compound  space group  case  method  remark  isotropic part of the ⁴⁷Ti hyperfine tensor [MHz]  axial component of the ⁴⁷Ti hyperfine tensor, (A∥ − a_iso)/2 [MHz]
tetragonal SrTiO3  I4/mcm  vanadium (V, which isn't a vacancy) on Ti's site, charge 0, spin 1/2, about C1 symmetry, nucleus: Ti with 6 O at 1.87 to 2.05 Å, 3.87 Å from the atom with the most spin, mean of 2 alike  DD-PBE0 on HSE06 geometries  hardly checked against measurements for such a metal; some of the distortion may be the host's own  1.19  0.16